DFT results

We ran band alignment (HSE06, as a correction to r2SCAN) on the (100) surface of cubic BaSnO3 in Pm-3m (remark: from the mean of two faces 2.0 eV apart) and found that its HSE06 CBO vs. InP is 1.06 eV, its HSE06 valence band offset (hole barrier) from InP is 0.09 eV and its lower of the electron and hole barriers from InP (HSE06, most stable facet) is 0.09 eV.
We ran r²SCAN on the Sr-Cd-Zn compound Sr2CdZn3 in #8 and found that its average vacancy-set energy is 0.92 eV.
When a Cu interstitial defect in Mg2TeSe in #160 is calculated with r2SCAN+rVV10, the change in total magnetic moment of the cell on adding one Cu atom is 0.00 Bohr magnetons.
When the (110) face of B2 FeCo in #221 is calculated with r²SCAN, the r²SCAN adsorption energy of O is -0.87 eV, the r²SCAN adsorption energy of N is -0.63 eV and the r²SCAN adsorption energy difference ΔE_N* − ΔE_O* is 0.239 eV.
When the Ba-Au-Bi compound BaAu2Bi2 in #11 is calculated with r2SCAN+rVV10, the density is 11.09 g/cm³, the energy above the convex hull of competing phases is -16 meV per atom, the E_coh per atom is 3.53 eV/atom and the total density of states (TDOS) at EF is 0.35 per eV per atom.
When hexagonal ErInO3 is calculated with HSE (remark: 4f levels left out), the computed minimum direct band gap is 3.77 eV.
We ran r2SCANh on WAl31Bi16P16 (tungsten aluminum bismuth phosphide) in #5 (remark: the magnetic order is undecided) and found that its net magnetization is 0.02 μB per atom.
We ran r²SCAN on PrY7V8O32 (praseodymium yttrium vanadium oxide) in #82 (remark: 4f moments left out) and found that its net magnetization is 0.00 μB per atom.